First-principles data

DFT-r2SCAN predicts that the (010) surface plane of TiGe₃O₈ [Cmmm] has a γ_surf of 0.84 J m-2.

DFT-r2SCAN gives the Y-Zr-In compound YZr₃In₂ [P4/mmm] a cell volume per atom of 23.9 Å³ per atom.